Calculated properties

* slab model of the orthorhombic Pbcn Hf₀.₅Zr₀.₅O₂ (100) surface (free-standing, 6 cation layers), cations ordered in alternating Hf and Zr planes, 1 HF added to each face of the 30 Å² surface cell, Miller indices for a 4.9 × 5.7 × 5.2 Å cell: HSE06 on r²SCAN+rVV10 geometries (remark: not checked against measurements; sensitive to the arrangement of H) abs. face-to-face vacuum-level offset 0.01 eV